Simulation summary

| compound | space group | method | result |
|---|---|---|---|
| LaSn2Te4 | Cmcm | r²SCAN+rVV10 | occupation n_5s per Te atom 1.7; normalized first moment of the occupied Te 5s projected density of states about E_F -11.04 eV; occupation n_5p per Te atom 4.4; normalized first moment of the occupied Te 5p projected density of states about E_F -2.41 eV |
| YCu5Au7 | Imm2 | r2SCAN meta-GGA | occupation n_4d per Y atom 2.1; normalized first moment of the occupied Y 4d projected density of states about E_F -3.48 eV; occupation n_3d per Cu atom 9.8; normalized first moment of the occupied Cu 3d projected density of states about E_F -2.69 eV; occupation n_5d per Au atom 9.7; normalized first moment of the occupied Au 5d projected density of states about E_F -4.74 eV |